{"compound": "methane (CH₄)", "space_group": "I-43m", "method": "DFT (LDA)", "median photon energy of the optical transitions [eV]": 11.56}
{"compound": "Hg₂Mg₂S₃Te", "space_group": "Cm", "method": "DFT-r2SCAN", "median photon energy of the optical transitions [eV]": 4.956}
{"compound": "magnesium acetylide (MgC₂)", "space_group": "P4₂/mnm", "system": "under biaxial strain of +0.8% in the (001) plane", "method": "MS2", "median photon energy of the optical transitions [eV]": 6.963, "strain energy Es [meV per atom]": 1.012, "average in-plane normal stress (+ tensile, − compressive) [GPa]": 1.851}
{"compound": "orthorhombic mercury(II) oxide", "system": "-2.4% strain along [010], no Poisson relaxation", "method": "r²SCAN+D3(BJ)", "median photon energy of the optical transitions [eV]": 5.665, "stress along the uniaxial loading direction (positive for tension) [GPa]": -1.675}
{"compound": "InN₃W", "space_group": "Pmc2₁", "system": "under biaxial strain of +3% in the (001) plane", "method": "DFT-PBEsol", "median photon energy of the optical transitions [eV]": 3.494, "strain energy Es [meV per atom]": 11.46}
{"compound": "ordered Al₀.₇₅Ga₀.₂₅O", "space_group": "C2", "system": "biaxially strained by +2% in the (001) plane, cell otherwise fixed", "method": "DFT-r2SCAN", "median photon energy of the optical transitions [eV]": 7.173, "strain energy Es [meV per atom]": 9.625, "average in-plane normal stress (+ tensile, − compressive) [GPa]": 6.006}
{"compound": "AlNbO₇Sc₂", "space_group": "C2/m", "system": "C2/m site ordering, fraction of unlike pairs = 0%", "method": "DFT-r2SCAN", "median photon energy of the optical transitions [eV]": 8.421, "energy relative to the ordered Cm structure [meV per atom]": 85.96}
{"compound": "La2PbTiO6", "space_group": "R3", "method": "DFT-r2SCAN", "median photon energy of the optical transitions [eV]": 6.723}
{"compound": "Cl₂HgSSb₂Se", "space_group": "Cm", "method": "DFT-PBEsol", "median photon energy of the optical transitions [eV]": 3.435}
{"compound": "C₂N₄Si", "space_group": "Pn-3m", "system": "under biaxial strain of +3.6% in the (111) plane", "method": "r²SCAN+rVV10", "median photon energy of the optical transitions [eV]": 6.928, "strain energy Es [meV per atom]": -1.577, "average in-plane normal stress (+ tensile, − compressive) [GPa]": 2.671}
{"compound": "K2MgIBr3", "space_group": "Immm", "system": "at 1.5 GPa", "method": "DFT-PBEsol", "median photon energy of the optical transitions [eV]": 7.763}
{"compound": "NO₅V", "space_group": "P4/nmm", "method": "TASK", "median photon energy of the optical transitions [eV]": 6.322}
{"compound": "As₂BaZn₂", "space_group": "P-3m1", "system": "under biaxial strain of +1% in the (0001) plane", "method": "DFT-PBEsol", "median photon energy of the optical transitions [eV]": 2.781, "strain energy Es [meV per atom]": 1.447, "average in-plane normal stress (+ tensile, − compressive) [GPa]": 1.118}
{"compound": "antifluorite magnesium germanide", "space_group": "Fm-3m", "system": "+1% strain applied along the [001] axis", "method": "mTASK", "median photon energy of the optical transitions [eV]": 4.382}
{"compound": "Br₄Cl₂Pb₃", "space_group": "P-3m1", "method": "rev-vdW-DF2", "remark": "doubtful: it relaxed to a cell whose proportions differ from the given one's by over 8%", "median photon energy of the optical transitions [eV]": 5.264, "harmonic average of the effective mass of holes over crystal directions [m_e]": 2.143}
{"compound": "thortveitite-type scandium pyrogermanate", "system": "6 GPa", "method": "BEEF-vdW", "median photon energy of the optical transitions [eV]": 8.442}
{"compound": "Br₆GeK₂", "space_group": "I4/m", "method": "DFT-PBEsol", "median photon energy of the optical transitions [eV]": 6.580}
{"compound": "tellurium disulfide (TeS₂)", "space_group": "P4₁2₁2", "method": "DFT-r2SCAN", "median photon energy of the optical transitions [eV]": 3.066}
{"compound": "InMg₂O₆Sb", "space_group": "R3", "method": "LAK", "median photon energy of the optical transitions [eV]": 10.16}
{"compound": "cubic silicon nitride", "system": "under biaxial strain of +3% in the (111) plane", "method": "DFT-r2SCAN", "median photon energy of the optical transitions [eV]": 10.45, "strain energy Es [meV per atom]": 36.66, "average in-plane normal stress (+ tensile, − compressive) [GPa]": 22.76}
{"compound": "ScHSSe", "space_group": "Cmc21", "method": "HSEsol", "remark": "doubtful: the result may have an error that comes from the set-up or the analysis", "median photon energy of the optical transitions [eV]": 5.942}
{"compound": "CuLi₂S₄Sb", "space_group": "Pc", "system": "under biaxial strain of +1% in the (001) plane", "method": "DFT-PBEsol", "median photon energy of the optical transitions [eV]": 4.037, "strain energy Es [meV per atom]": 0.747, "average in-plane normal stress (+ tensile, − compressive) [GPa]": 0.657}
{"compound": "HfO₈Sb₂Sr", "space_group": "P-3m1", "method": "DFT-PBEsol", "median photon energy of the optical transitions [eV]": 7.520}
{"compound": "tetradymite-type Bi₂Se₂Te", "system": "+1.2% strain applied along the [0001] axis", "method": "DFT (LDA)", "median photon energy of the optical transitions [eV]": 2.175, "harmonic average of the effective mass of holes over crystal directions [m_e]": 0.638}